Calculated properties

In5Sn6 (space group C2/m), (1 1 0)-oriented surface, 10.8 Å thick layer by DFT (PBEsol) -> work function 4.07 eV
HfPdAgAl (space group F-43m), (1 1 0)-oriented surface, 11.4 Å thick layer by r2SCAN+D3(BJ)-ATM+SOC -> work function 4.20 eV
Cu4Al, slab cut parallel to the (110) plane, slab thickness ca. 12 Å, Miller indices {210} in the underlying cubic lattice, Ni substitution at the outermost Cu positions by HISS -> work function 4.45 eV
TiNb2Mo3 (space group P4/mmm), (110) surface, 9.0 Å film by r2SCAN meta-GGA -> work function 4.52 eV